First-principles data

Compound, Space group, Method, Elastic stiffness C44 [GPa], Elastic stiffness C55 [GPa], Elastic stiffness C66 [GPa], Elastic stiffness C15 [GPa], Elastic stiffness C25 [GPa], Elastic stiffness C35 [GPa]
Ag2InSe2S, Cc, r2SCAN+rVV10, 4.3, 8.7, 11.1, 7.0, -4.3, 0.5